{"formula": "a-Ta₂O₅ (4.7 OH/nm²)", "case": "tetrakis(dimethylamido)hafnium adsorbed on a full inhibitor layer of butanethiol (bound by BuSH + OH* → C4H9S* + H2O; 3.1 per nm²), 1.27 nm² slab cell, gas phase at 10 Pa", "xc": "transition-state theory on r2SCAN+rVV10", "remark": "not checked against measurements; one patch of a glass that a learned potential made; the slab has a lower form; with estimated vibrations", "log10 θ_eq of the intact molecule at 250 °C, neglecting reactions": -7.3}